Relaxed structures from a DFT study of interstitial H near the interface of SiO2 on Si(001)

They can include metastable forms and reference structures, such as a clean host or a free molecule. Learned potentials proposed many of the starting structures, and made any amorphous part.

A periodic cell (H7O86Si166, net moment 1 μB), relaxed in r2SCAN:
259
Lattice="12.1738 0 0 0 12.1738 0 -0.3008 0.1299 29.8115" pbc="T T T"
O 0.967 8.331 0.005
O 5.975 6.072 0.104
Si 9.362 11.256 0.111
O 3.821 1.401 0.211
Si 2.466 8.952 0.388
Si 2.27 0.934 0.529
O 10.416 10.089 0.474
Si 4.486 5.556 0.634
Si 11.728 7.682 0.629
Si 7.117 10.572 0.624
Si 5.303 1.938 0.682
Si 11.91 3.916 0.725
Si 7.466 6.614 0.665
Si 9.562 3.287 0.888
O 9.885 0.298 1.031
Si 2.328 10.989 1.672
Si 3.52 7.347 1.82
Si 6.118 0.091 1.916
Si 1.116 2.441 1.943
Si 7.205 8.592 1.924
Si 10.907 9.438 1.92
Si 8.414 4.966 2.036
Si 12.101 5.873 1.983
Si 4.824 3.743 2.069
Si 9.663 1.402 2.221
Si 4.175 11.572 3.138
Si 5.326 8.017 3.235
Si 0.515 10.427 3.155
Si 2.918 3.147 3.31
Si 1.764 6.65 3.255
Si 9.037 9.102 3.327
Si 7.801 0.699 3.433
Si 11.583 1.795 3.448
Si 6.642 4.291 3.412
Si 10.245 5.562 3.385
Si 1.121 8.56 4.539
Si 3.541 1.227 4.56
Si 5.987 6.188 4.642
Si 4.749 9.814 4.623
Si 10.871 3.688 4.695
Si 2.358 4.925 4.719
Si 8.436 10.971 4.669
Si 12.121 12.118 4.719
Si 7.198 2.489 4.791
Si 9.645 7.353 4.758
Si 1.772 0.619 6.016
Si 5.323 1.844 6.022
Si 0.515 4.318 6.047
Si 4.194 5.538 6.037
Si 11.515 7.984 6.016
Si 2.924 9.169 5.968
Si 6.586 10.38 6.01
Si 10.253 11.57 6.046
Si 9.057 3.083 6.08
Si 7.793 6.747 6.059
Si 9.656 1.24 7.402
Si 1.131 2.463 7.368
Si 4.763 3.686 7.383
Si 8.417 4.913 7.413
Si 12.088 6.148 7.389
Si 3.556 7.364 7.374
Si 7.194 8.572 7.411
Si 10.869 9.768 7.418
Si 2.346 10.975 7.381
Si 5.973 12.205 7.381
Si 7.805 0.651 8.738
Si 11.482 1.869 8.746
Si 2.942 3.089 8.741
Si 10.258 5.535 8.749
Si 1.74 6.74 8.745
Si 4.154 11.587 8.749
Si 6.588 4.282 8.758
Si 5.373 7.949 8.767
Si 9.029 9.161 8.773
Si 0.516 10.407 8.761
Si -0.09 0.066 10.122
Si 3.539 1.257 10.099
Si 7.208 2.47 10.12
Si 10.883 3.705 10.107
Si 2.352 4.912 10.108
Si 5.969 6.103 10.131
Si 9.619 7.319 10.133
Si 1.107 8.558 10.094
Si 4.765 9.776 10.114
Si 8.422 11.014 10.105
Si 2.926 9.151 11.45
Si 1.722 0.679 11.495
Si 5.361 1.865 11.456
Si 9.047 3.11 11.463
Si 0.553 4.291 11.478
Si 4.151 5.508 11.52
Si 7.798 6.69 11.511
Si 11.458 7.935 11.464
Si 6.586 10.409 11.457
Si 10.241 11.647 11.467
Si 5.97 0.06 12.822
Si 9.672 1.322 12.838
Si -0.054 6.112 12.816
Si 7.161 8.563 12.782
Si 10.815 9.78 12.768
Si 2.309 10.974 12.776
Si 1.163 2.503 12.908
Si 4.757 3.656 12.865
Si 8.426 4.868 12.911
Si 3.513 7.357 12.853
Si 7.803 0.756 14.144
Si 8.965 9.206 14.123
Si 0.472 10.338 14.11
Si 4.117 11.567 14.138
Si 11.477 1.955 14.245
Si 10.34 5.492 14.205
Si 5.352 7.995 14.182
Si 3.003 3.052 14.332
Si 6.555 4.234 14.268
Si 1.719 6.706 14.266
Si 9.703 7.394 15.403
Si 8.344 11.081 15.426
Si -0.119 12.186 15.417
Si 5.958 6.166 15.482
Si 3.571 1.117 15.633
Si 1.023 8.545 15.562
Si 4.741 9.8 15.564
Si 7.116 2.396 15.721
Si 10.928 3.75 15.717
Si 2.427 4.927 15.665
Si 7.939 6.572 16.666
Si 10.262 11.449 16.711
Si 1.753 0.135 16.813
Si 6.425 10.943 16.79
Si 8.848 3.522 16.893
Si 11.218 8.428 16.914
Si 2.789 9.369 16.859
Si 5.522 1.065 17.004
Si 4.283 5.592 17.014
Si 0.609 4.514 17.112
O 8.249 5.041 17.134
O 10.732 9.958 17.169
O 2.28 10.844 17.339
H 4.771 4.363 17.71
O 0.369 5.968 17.723
H 10.014 0.127 17.904
O 7.84 7.626 17.897
O 1.252 0.848 18.18
O 3.058 8.445 18.19
O 6.907 10.168 18.166
O 1.066 3.446 18.269
O 9.057 2.953 18.413
O 11.192 7.857 18.399
O 10.588 4.999 18.668
Si 4.137 7.308 18.656
Si 7.028 8.68 18.81
O 5.528 8.101 18.92
Si 1.588 2.151 19.069
Si 11.466 6.383 19.121
Si 4.615 1.362 19.218
O 3.206 2.205 19.265
Si 9.669 4 19.522
O 4.342 12.021 19.778
O 3.773 6.689 20.126
O 5.655 2.121 20.202
O 0.603 6.379 20.155
H 10.453 6.66 20.202
O 7.808 8.793 20.207
O 8.467 4.699 20.335
O 0.789 1.966 20.465
O 10.625 3.228 20.538
H 2.208 10.937 20.624
O 6.122 5.717 20.777
O 8.049 1.42 21.061
H 2.542 7.944 21.122
O 8.722 11.095 21.132
Si 3.536 11.367 21.052
O 10.652 0.738 21.195
Si 11.536 2.108 21.212
Si 4.755 6.334 21.387
Si 6.619 2.023 21.502
Si 7.361 4.939 21.466
Si 8.181 9.63 21.541
Si 9.137 0.378 21.66
Si 0.703 6.889 21.671
O 4.353 10.109 21.656
O 1.971 7.88 21.892
O 6.844 3.52 22.069
O 3.415 0.336 22.197
O 5.114 7.677 22.2
O 11.579 7.701 22.171
O 4.065 5.213 22.322
O 9.325 8.955 22.429
O 6.831 9.726 22.416
O 5.919 1.098 22.65
O 0.834 5.575 22.628
Si 5.309 9.227 22.604
O 11.797 2.593 22.733
O 7.864 5.848 22.715
Si 4.387 1.133 23.207
O 3.928 2.675 23.177
O 10.024 4.55 23.203
Si 10.512 8.224 23.221
O 9.023 0.496 23.275
Si 3.919 4.223 23.59
Si 9.022 5.654 23.83
Si 11.034 3.474 23.855
O 9.832 7.024 24.089
Si 1.109 5.262 24.174
O 4.994 9.412 24.193
O 2.517 4.505 24.328
O 11.284 9.204 24.265
O 11.296 0.208 24.477
Si 9.848 0.913 24.591
O 4.271 0.443 24.679
O 10.104 2.499 24.749
O -0.04 4.259 24.745
O 5.092 4.493 24.686
O 1.125 6.639 25.014
O 1.706 11.989 24.961
O 4.825 7.035 25.134
O 8.417 5.135 25.236
Si 5.448 8.492 25.451
O 7.076 8.488 25.61
Si 0.231 12.151 25.613
Si 3.103 12.27 25.747
O 9.054 0.437 25.895
Si 4.978 5.604 25.859
Si 11.19 9.39 25.87
O 9.6 9.431 26.159
O -0.225 10.759 26.346
Si 1.127 7.365 26.452
O 2.275 8.51 26.47
O 0.327 1.324 26.555
O 11.882 8.133 26.647
Si 8.073 9.262 26.635
O 2.927 1.386 26.725
Si 7.785 5.077 26.712
O 6.314 5.741 26.749
O 3.325 10.997 26.717
O 3.72 5.235 26.786
O 7.447 10.746 26.834
O 4.828 8.96 26.879
O 7.497 3.552 27.162
Si 3.328 9.468 27.232
Si 8.269 12.095 27.181
Si 1.573 1.929 27.44
O 1.768 3.547 27.609
O 1.41 6.206 27.574
O 8.76 5.874 27.744
O 7.258 1.037 27.754
Si 2.496 5.003 27.801
O 8.146 8.465 28.041
Si 7.29 2.524 28.383
O 9.318 11.748 28.365
Si 8.74 7.143 28.781
O 3.011 9.374 28.824
O 1.28 1.217 28.874
H -0.159 4.287 29.129
O 5.896 2.634 29.226
H 6.025 10.49 29.195
O 8.559 2.792 29.346
O 3.155 5.153 29.281
O 10.266 7.425 29.323

A periodic cell (H7O86Si166, charge +1), relaxed in HSE06:
259
Lattice="12.1738 0 0 0 12.1738 0 -0.3008 0.1299 29.8115" pbc="T T T"
O 0.975 8.32 0.027
O 5.99 6.069 0.116
Si 9.374 11.251 0.139
O 3.825 1.376 0.238
Si 2.464 8.95 0.428
O 10.442 10.107 0.512
Si 2.276 0.919 0.568
Si 4.5 5.554 0.645
Si 5.304 1.913 0.713
Si 7.476 6.608 0.686
Si 11.733 7.674 0.651
Si 7.134 10.562 0.659
Si 11.918 3.906 0.767
Si 9.573 3.29 0.926
O 9.875 0.326 1.013
Si 2.333 10.979 1.708
Si 3.531 7.337 1.835
Si 6.126 0.075 1.946
Si 7.221 8.581 1.949
Si 10.923 9.429 1.946
Si 1.129 2.43 1.973
Si 12.111 5.87 2.006
Si 4.833 3.734 2.076
Si 8.426 4.968 2.062
Si 9.669 1.395 2.237
Si 0.529 10.411 3.187
Si 4.186 11.556 3.164
Si 2.933 3.141 3.328
Si 1.778 6.639 3.273
Si 5.338 8.005 3.251
Si 9.053 9.087 3.348
Si 6.65 4.282 3.424
Si 10.26 5.556 3.408
Si 7.815 0.685 3.453
Si 11.593 1.776 3.464
Si 3.557 1.22 4.572
Si 1.14 8.546 4.558
Si 4.765 9.8 4.64
Si 10.888 3.675 4.703
Si 2.376 4.917 4.734
Si 6.002 6.178 4.652
Si 8.453 10.957 4.683
Si -0.039 12.105 4.74
Si 7.214 2.481 4.8
Si 9.665 7.343 4.779
Si 1.792 0.61 6.026
Si 5.34 1.834 6.028
Si 4.212 5.531 6.048
Si 11.536 7.971 6.033
Si 2.943 9.155 5.983
Si 6.605 10.366 6.02
Si 9.075 3.072 6.086
Si 0.531 4.304 6.054
Si 7.809 6.735 6.068
Si 10.27 11.553 6.059
Si 9.677 1.228 7.403
Si 1.152 2.454 7.374
Si 4.785 3.677 7.385
Si 8.438 4.903 7.417
Si -0.062 6.134 7.399
Si 3.578 7.355 7.386
Si 7.213 8.558 7.416
Si 10.89 9.755 7.429
Si 2.369 10.967 7.387
Si 5.995 12.195 7.382
Si 7.829 0.638 8.736
Si 11.502 1.857 8.745
Si 2.966 3.081 8.741
Si 10.278 5.523 8.749
Si 4.183 11.576 8.749
Si 6.608 4.273 8.758
Si 1.764 6.727 8.753
Si 5.397 7.941 8.772
Si 9.049 9.145 8.776
Si 0.542 10.396 8.763
Si -0.07 0.054 10.118
Si 3.572 1.249 10.089
Si 7.239 2.46 10.111
Si 10.904 3.694 10.102
Si 2.385 4.901 10.114
Si 5.994 6.093 10.13
Si 9.643 7.305 10.134
Si 1.136 8.551 10.095
Si 4.796 9.771 10.118
Si 8.439 10.998 10.102
Si 5.4 1.849 11.443
Si 11.484 7.933 11.449
Si 2.963 9.14 11.442
Si 1.755 0.664 11.473
Si 9.068 3.105 11.458
Si 0.574 4.281 11.464
Si 4.183 5.495 11.522
Si 7.818 6.681 11.503
Si 6.616 10.401 11.468
Si 10.26 11.627 11.454
Si 6.001 0.06 12.829
Si 9.68 1.302 12.814
Si -0.025 6.111 12.794
Si 7.192 8.548 12.786
Si 10.831 9.767 12.764
Si 2.339 10.966 12.757
Si 1.198 2.489 12.877
Si 4.821 3.637 12.852
Si 8.448 4.866 12.907
Si 3.555 7.352 12.852
Si 8.989 9.197 14.118
Si 0.503 10.333 14.072
Si 4.142 11.56 14.122
Si 7.835 0.756 14.165
Si 11.507 1.902 14.187
Si 10.355 5.528 14.16
Si 1.745 6.716 14.226
Si 5.394 7.971 14.18
Si 3.055 3.018 14.277
Si 6.597 4.219 14.286
Si 9.719 7.399 15.436
Si 8.366 11.068 15.429
Si -0.103 12.157 15.401
Si 6.002 6.146 15.509
Si 1.058 8.56 15.539
Si 4.774 9.791 15.538
Si 3.583 1.106 15.62
Si 10.942 3.727 15.587
Si 2.518 4.918 15.569
Si 7.162 2.392 15.771
Si 7.969 6.564 16.681
Si 10.279 11.44 16.703
Si 1.762 0.107 16.797
Si 2.831 9.374 16.803
Si 6.439 10.926 16.768
Si 8.947 3.544 16.875
Si 0.689 4.358 16.869
Si 11.261 8.474 16.863
Si 5.523 1.043 16.997
Si 4.303 5.578 17.009
O 8.38 5.057 17.232
O 10.739 9.963 17.238
O 2.317 10.835 17.321
O 0.401 5.787 17.598
H 4.757 4.353 17.733
H 10.042 0.149 17.877
O 7.854 7.604 17.933
O 1.048 3.364 18.117
O 3.071 8.441 18.143
O 1.229 0.766 18.201
O 6.888 10.146 18.157
O 9.391 3.106 18.438
O 11.366 7.869 18.385
Si 4.135 7.314 18.635
Si 11.781 6.4 18.847
Si 7.025 8.672 18.807
Si 1.551 2.119 18.988
O 5.536 8.069 18.957
O 10.464 5.502 19.118
Si 4.563 1.338 19.194
O 3.145 2.182 19.265
Si 9.585 4.255 19.535
O 4.291 12.025 19.819
O 3.683 6.747 20.113
O 5.583 2.135 20.176
O 0.509 6.411 20.167
O 7.821 8.821 20.204
O 8.305 4.707 20.35
O 0.641 2.12 20.355
H 2.107 10.996 20.605
O 10.522 3.536 20.796
O 6.01 5.754 20.82
O 10.524 0.91 21.104
O 7.945 1.434 21.075
H 2.397 8.083 21.127
Si 3.434 11.398 21.068
Si 11.498 2.172 21.234
O 8.724 11.12 21.184
Si 4.632 6.387 21.388
Si 6.499 2.018 21.495
Si 7.201 4.938 21.502
Si 8.098 9.67 21.547
Si 9.058 0.431 21.668
H 10.284 4.027 21.656
Si 0.565 6.995 21.669
O 4.188 10.126 21.716
O 1.769 8.046 21.851
O 11.337 7.714 21.999
O 6.722 3.512 22.075
O 3.295 0.372 22.205
O 5 7.713 22.216
O 3.929 5.25 22.289
O 6.697 9.803 22.321
O 9.153 8.972 22.53
O 5.811 1.09 22.631
O 0.709 5.705 22.642
Si 5.205 9.265 22.614
O 11.775 2.624 22.749
O 7.807 5.79 22.735
O 9.98 4.469 23.132
Si 4.287 1.151 23.209
O 3.853 2.699 23.151
Si 10.397 8.222 23.198
O 9.036 0.588 23.273
Si 3.83 4.247 23.554
Si 8.973 5.599 23.83
Si 11.022 3.468 23.926
O 9.815 6.946 24.026
Si 1.056 5.346 24.173
O 11.261 9.126 24.224
O 4.976 9.428 24.212
O 2.411 4.509 24.264
O 11.294 0.243 24.479
Si 9.84 0.917 24.628
O 5.016 4.538 24.616
O 4.212 0.469 24.677
O -0.114 4.36 24.748
O 10.108 2.508 24.812
O 1.142 6.697 25.017
O 1.683 11.984 24.98
O 8.462 5.048 25.241
O 4.784 7.057 25.16
Si 5.42 8.508 25.476
O 7.045 8.492 25.622
Si 0.214 12.144 25.633
Si 4.947 5.604 25.835
Si 11.161 9.355 25.838
Si 3.074 12.276 25.772
O 9.045 0.414 25.903
O 9.57 9.39 26.091
O 11.902 10.734 26.293
Si 1.128 7.382 26.483
O 2.255 8.536 26.516
O 0.312 1.3 26.591
O 11.863 8.121 26.631
Si 8.062 9.25 26.64
O 2.9 1.392 26.737
Si 7.786 5.046 26.722
O 6.32 5.707 26.661
O 3.311 11.007 26.732
O 3.705 5.193 26.759
O 7.456 10.739 26.838
O 4.807 8.98 26.898
O 7.486 3.538 27.189
Si 8.275 12.079 27.215
Si 3.316 9.488 27.277
Si 1.558 1.92 27.483
O 1.753 3.541 27.624
O 1.415 6.192 27.556
O 8.743 5.882 27.725
O 7.289 1.037 27.775
Si 2.5 4.99 27.809
O 8.169 8.454 28.034
Si 7.3 2.516 28.425
O 9.328 11.711 28.377
Si 8.747 7.135 28.795
O 1.284 1.207 28.906
O 3.007 9.397 28.859
H -0.16 4.271 29.168
H 6.051 10.48 29.226
O 5.903 2.598 29.253
O 3.181 5.168 29.265
O 10.27 7.413 29.335
O 8.565 2.823 29.369

A periodic cell (H7O86Si166, net moment 1 μB), relaxed in HSE06:
259
Lattice="12.1738 0 0 0 12.1738 0 -0.3008 0.1299 29.8115" pbc="T T T"
O 0.971 8.331 0.038
O 5.985 6.08 0.137
Si 9.371 11.263 0.138
O 3.827 1.379 0.255
Si 2.466 8.955 0.424
O 10.435 10.116 0.518
Si 2.275 0.925 0.572
Si 5.306 1.919 0.722
Si 4.495 5.56 0.654
Si 7.471 6.623 0.702
Si 11.729 7.687 0.659
Si 7.131 10.57 0.66
Si 11.914 3.913 0.771
Si 9.568 3.297 0.933
O 9.869 0.33 1.028
Si 2.332 10.983 1.708
Si 3.525 7.344 1.841
Si 6.124 0.079 1.952
Si 1.124 2.435 1.977
Si 12.106 5.877 2.009
Si 7.213 8.594 1.96
Si 10.917 9.44 1.951
Si 4.829 3.74 2.083
Si 8.421 4.975 2.069
Si 9.665 1.403 2.246
Si 0.526 10.417 3.189
Si 4.183 11.56 3.167
Si 2.929 3.144 3.333
Si 1.773 6.644 3.277
Si 5.33 8.012 3.259
Si 6.646 4.286 3.43
Si 10.256 5.561 3.412
Si 9.048 9.095 3.355
Si 7.811 0.69 3.46
Si 11.59 1.78 3.469
Si 3.551 1.221 4.575
Si 1.133 8.549 4.561
Si 4.757 9.804 4.647
Si 10.882 3.679 4.707
Si 2.37 4.919 4.737
Si 5.995 6.181 4.657
Si 8.447 10.961 4.69
Si -0.044 12.108 4.742
Si 7.207 2.484 4.807
Si 9.657 7.346 4.782
Si 1.785 0.61 6.029
Si 5.333 1.834 6.034
Si 11.529 7.973 6.034
Si 2.935 9.156 5.988
Si 6.598 10.367 6.026
Si 9.069 3.074 6.09
Si 0.525 4.305 6.057
Si 4.206 5.53 6.052
Si 7.803 6.737 6.072
Si 10.265 11.556 6.062
Si 9.67 1.229 7.406
Si 1.145 2.454 7.375
Si 4.777 3.676 7.39
Si 8.431 4.903 7.421
Si -0.071 6.134 7.399
Si 3.569 7.353 7.389
Si 7.206 8.559 7.42
Si 10.882 9.755 7.43
Si 2.359 10.966 7.39
Si 5.987 12.194 7.388
Si 7.823 0.637 8.738
Si 11.495 1.857 8.747
Si 2.957 3.076 8.745
Si 6.601 4.27 8.761
Si 10.272 5.521 8.752
Si 1.754 6.723 8.753
Si 5.389 7.936 8.774
Si 9.044 9.142 8.779
Si 0.532 10.394 8.764
Si 4.172 11.572 8.753
Si -0.077 0.053 10.118
Si 3.56 1.244 10.094
Si 7.232 2.456 10.114
Si 10.897 3.691 10.106
Si 2.37 4.895 10.113
Si 5.986 6.089 10.133
Si 9.636 7.301 10.137
Si 1.122 8.545 10.093
Si 4.783 9.763 10.118
Si 8.435 10.996 10.102
Si 5.391 1.843 11.443
Si 2.946 9.133 11.441
Si 1.742 0.659 11.481
Si 9.062 3.099 11.462
Si 0.565 4.271 11.471
Si 4.167 5.49 11.516
Si 7.814 6.672 11.505
Si 11.477 7.922 11.455
Si 6.608 10.394 11.457
Si 10.257 11.625 11.455
Si 9.68 1.297 12.818
Si 4.803 3.634 12.843
Si -0.038 6.097 12.804
Si 3.528 7.341 12.847
Si 7.183 8.544 12.777
Si 10.829 9.763 12.761
Si 2.325 10.956 12.761
Si 5.994 12.22 12.821
Si 1.182 2.479 12.89
Si 8.441 4.857 12.914
Si 8.984 9.194 14.105
Si 0.496 10.317 14.083
Si 4.136 11.549 14.116
Si 7.826 0.745 14.15
Si 11.493 1.899 14.212
Si 10.351 5.503 14.178
Si 1.733 6.688 14.24
Si 5.371 7.973 14.152
Si 3.048 3.005 14.279
Si 6.572 4.22 14.272
Si 9.708 7.395 15.416
Si 8.37 11.062 15.42
Si -0.104 12.143 15.413
Si 5.975 6.161 15.48
Si 1.047 8.534 15.548
Si 4.766 9.778 15.527
Si 3.586 1.091 15.614
Si 10.921 3.711 15.636
Si 2.502 4.885 15.589
Si 7.139 2.384 15.734
Si 7.939 6.588 16.647
Si 6.434 10.925 16.745
Si 10.279 11.418 16.714
Si 1.775 0.088 16.796
Si 2.83 9.341 16.803
Si 8.875 3.547 16.872
Si 0.69 4.313 16.925
Si 11.242 8.44 16.866
Si 5.529 1.035 16.986
Si 4.305 5.561 16.999
O 8.28 5.056 17.113
O 10.733 9.936 17.238
O 2.325 10.808 17.304
O 0.44 5.765 17.617
H 4.795 4.336 17.696
H 10.034 0.12 17.889
O 7.851 7.624 17.907
O 3.075 8.404 18.138
O 6.878 10.155 18.136
O 1.273 0.746 18.196
O 1.055 3.322 18.17
O 9.193 3.072 18.407
O 11.316 7.802 18.366
Si 4.152 7.289 18.634
Si 11.698 6.314 18.826
Si 7.024 8.684 18.793
O 10.387 5.389 18.917
O 5.539 8.07 18.933
Si 1.592 2.075 19.037
Si 4.607 1.32 19.202
O 3.202 2.173 19.233
Si 9.663 4.106 19.571
O 4.315 12.006 19.814
O 3.741 6.71 20.12
O 5.638 2.096 20.182
O 0.352 6.314 20.189
O 7.802 8.859 20.192
O 0.789 1.964 20.439
O 8.413 4.614 20.431
O 10.752 3.372 20.468
H 9.424 7.044 20.595
H 2.133 10.991 20.625
O 6.102 5.742 20.793
H 2.445 7.868 21.022
O 8.01 1.472 21.107
O 8.707 11.154 21.142
Si 3.464 11.387 21.075
O 10.598 0.852 21.154
Si 11.542 2.178 21.177
Si 4.728 6.358 21.381
Si 6.551 2.02 21.512
Si 7.283 4.916 21.52
Si 8.117 9.705 21.533
Si 9.117 0.439 21.672
Si 0.55 6.958 21.652
O 1.751 8.03 21.667
O 4.228 10.114 21.711
O 6.712 3.517 22.096
O 11.384 7.716 22.097
O 3.351 0.36 22.216
O 5.058 7.702 22.201
O 4.033 5.232 22.301
O 6.734 9.803 22.346
O 9.209 9.033 22.492
O 5.859 1.083 22.646
O 0.804 5.7 22.634
Si 5.242 9.254 22.608
O 11.782 2.652 22.703
O 7.786 5.805 22.775
Si 4.335 1.143 23.22
O 3.899 2.691 23.183
O 9.989 4.575 23.21
Si 10.397 8.258 23.232
O 9.045 0.528 23.287
Si 3.895 4.242 23.572
Si 11.021 3.51 23.844
Si 8.97 5.646 23.865
O 9.74 7.043 24.084
Si 1.093 5.321 24.166
O 4.991 9.413 24.207
O 2.481 4.535 24.277
O 11.253 9.178 24.256
O 11.308 0.24 24.495
Si 9.86 0.938 24.61
O 4.24 0.462 24.694
O 10.12 2.525 24.747
O -0.06 4.319 24.714
O 5.059 4.524 24.666
O 1.143 6.674 25.029
O 1.698 11.993 24.992
O 4.809 7.052 25.166
O 8.419 5.119 25.281
Si 5.436 8.506 25.477
O 7.059 8.507 25.642
Si 0.226 12.156 25.64
Si 3.09 12.281 25.778
O 9.072 0.461 25.913
Si 4.957 5.608 25.863
Si 11.175 9.381 25.866
O 9.59 9.415 26.154
O -0.246 10.751 26.33
Si 1.13 7.376 26.479
O 2.265 8.527 26.514
O 0.326 1.311 26.602
O 11.877 8.133 26.643
O 6.295 5.729 26.744
Si 8.07 9.273 26.658
O 3.316 11.009 26.743
O 2.917 1.394 26.752
Si 7.769 5.078 26.753
O 3.699 5.213 26.774
O 7.468 10.766 26.84
O 4.814 8.982 26.897
O 7.483 3.561 27.21
Si 8.293 12.107 27.204
Si 3.32 9.486 27.271
Si 1.57 1.926 27.484
O 1.761 3.546 27.642
O 1.41 6.203 27.579
O 7.292 1.05 27.779
Si 2.496 5.001 27.818
O 8.733 5.894 27.771
O 8.153 8.479 28.061
Si 7.299 2.527 28.429
O 9.33 11.735 28.385
Si 8.737 7.159 28.814
O 1.29 1.215 28.913
O 3.008 9.392 28.858
H -0.165 4.275 29.172
H 6.041 10.485 29.232
O 5.905 2.603 29.265
O 3.176 5.173 29.28
O 8.563 2.821 29.383
O 10.263 7.434 29.351
